Bi3GaBa3PF2 (Pma2) was studied in r²SCAN+rVV10, where its net magnetic moment equals 0.00 μB/atom.
Al3Mo2B2 (Cmmm) was studied in PBEsol, where its net magnetic moment equals 0.00 μB/atom.